Calculated properties

substitutional magnesium on an zirconium site in a-Zr41Si11N48, averaged over sites | PBEsol on r²SCAN geometries (remark: not checked against measurements; a learned potential made the glass; sites were chosen for an easy hop of the host's atom) | migration energy for exchange with a neighbouring Zr vacancy 1.03 eV
substitutional lanthanum on an zirconium site in a-Zr41Si11N48, averaged over sites | PBEsol on r²SCAN geometries (remark: not checked against measurements; a learned potential made the glass; sites were chosen for an easy hop of the host's atom) | migration energy for exchange with a neighbouring Zr vacancy 1.34 eV